| Formula | Case | Theory | Remark | Increase in resistance-area product over the clean boundary [fΩ m²] | Area-specific resistance [fΩ m²] | Mean electron reflectivity [%] | Conductance per area from the Landauer formula [×10¹⁵ S/m²] |
|---|---|---|---|---|---|---|---|
| Σ = 13 (431)[$\bar{1}$11] symmetrical tilt grain boundary decorated with tungsten in face-centred cubic Cu | dopant on Cu site, 3.07 dopant atoms/nm² | r²SCAN + Landauer transport | this method missed its lab check on pure metals' clean boundaries; may not be converged | 0.836 | 0.978 | 53.1 | 0.5426 |
| Mg-doped Σ3 (112)[1$\bar{1}$0] symmetric tilt grain boundary of fcc Ir | dopant on Ir site, 5.52 dopant atoms/nm² | PBEsol with spin–orbit coupling + Landauer transport | the same calculation in r2SCAN missed its lab check on pure metals' clean boundaries; may not be converged | 0.479 | 1.08 | 67.3 | 0.6227 |
| bcc W Σ3 (112)[1$\bar{1}$0] coherent twin boundary with Cl at the boundary | dopant on W site, 8.13 dopant atoms/nm² | r²SCAN + Landauer transport | this method missed its lab check on pure metals' clean boundaries; the solute changed the boundary's structure; may not be converged | 1.15 | 2.14 | 64.2 | 0.2999 |